DFT results

compound; case; method; remark; mean static relative permittivity; static relative permittivity along the a axis; static ε_r along b; static permittivity parallel to the c axis
anatase TiO2 with 3 Si for Ti in 8 formula units; one quasi-random cell, stress-free, space group P2, the ideal anatase cell's axes a ≤ b, single domain at 0 K and fixed strain; LDA; the same calculation in r2SCAN+rVV10 missed its lab check; 24.0; 25.2; 25.2; 21.6